SnSi7 in P-43m, (001)-plane biaxial strain: +1%, cell clamped out of plane / LDA (remark: without LO-TO splitting) / highest zone-center phonon frequency: 475 cm⁻¹
HfTiO4 in P-4m2, on the lattice of HfZrO4 / HSEsol / calculated smallest direct gap: 3.700 eV
Ti3Sr2BaO9 in P-3m1, (0001) in-plane biaxial strain of +0.75% / PBEsol (remark: without LO-TO splitting) / highest zone-center phonon frequency: 782 cm⁻¹
Cu2InAlO4 in Imm2, -2% biaxial strain in the (100) plane / LDA / calculated smallest direct gap: 1.182 eV
SiO2 in P6222, +1.5% uniaxial strain along [1-100] / PET-OMat-S (machine-learned potential) / energy relative to the unstrained cell: 1.290 meV/atom / uniaxial stress, positive in tension: 1.965 GPa
Al2W3Ti3C4 in P3m1 / LDA / calculated band gap: 0.00 eV
Bi2Te3-type In2Te3, lattice fixed to that of Sb2Te3 / PBE+D3(BJ) / mean distance to the nearest neighbour: 2.961 Å / mean distance from the In site to its 6 nearest neighbours: 3.037 Å
Zn2HgMgTe4 in P-4m2, -0.75% axial strain in the [100] direction / r2SCAN / mean electron effective mass: 0.11 electron masses
FeLi2Te2 in P-4m2, antiferromagnetic order between adjacent (110) planes / PBE / density: 4.251 g/cm³ / mean distance to the nearest neighbour: 2.710 Å
WPt in P4/mmm / optB88-vdW / volume: 15.6 Å³ per atom
Ga3InSe4 in P3m1 / LDA / calculated band gap: 0.47 eV
AlScO3 in R32 / PBE / lattice constant a: 5.111 Å / lattice constant c: 13.71 Å / density: 3.852 g/cm³ / mean distance to the nearest neighbour: 1.972 Å [lab value: AlScO3 (perovskite, Pnma): density 4.28 g/cm³]
NiFeB2 in I-4m2, (001) in-plane biaxial strain of -1.2% / PBE / net magnetic moment: 0.29 μB per atom
Zr2CN in P4/mmm / PBEsol / volume: 12.3 Å³ per atom
SnHfS4 in P-3m1, (0001) in-plane biaxial strain of -1.2% / LDA / energy relative to the unstrained cell: 3.626 meV/atom / mean in-plane stress, positive in tension: -2.173 GPa
HfNbMoS6, sheet / r2SCAN / work function: 5.58 eV